Calculated properties

Q: What does optB88-vdW give for a carbon dopant on a nitrogen site (C$_\text{N}$) in cubic Ti$_3$Ga$_2$N (P4$_1$32) (substitution level 1/4)?
A: The density of states N(E) averaged over approximately E$_F$ ± 0.4 eV is 0.759 states/eV per atom.